Simulation summary

crystal  symmetry  method  remark  enthalpy of formation [eV atom⁻¹]  experiment
Li₂Ta₃  I4/mmm, tetragonal  hybrid DFT (HSE06)  -  0.4  -
calcium molybdate  Cmcm, orthorhombic  DFT (r2SCAN)  -  -2.7  CaMoO4 (I41/a): formation enthalpy -369.5 kcal/mol (298 K)
Sn₂Ti₃HfC₆  P3m1, trigonal  DFT (r2SCAN)  -  0.0  -
Ti4ZrS5Se5  P3m1  rVV10  -  -1.3  -
PbSrNa₂Cl₆  R3, rhombohedral  rev-vdW-DF2  doubtful: it includes the strain energy of another functional's geometry  -2.0  -
AlGa₄ScSb₆  P3m1, trigonal  r²SCAN+rVV10+SOC  -  -0.3  -
Hf₂PbCaO₆  Imm2, orthorhombic  r²SCAN+rVV10  -  -3.2  -
Ga₂SrSe₂Te₂  Cccm, orthorhombic  DFT (LDA)  -  -0.9  -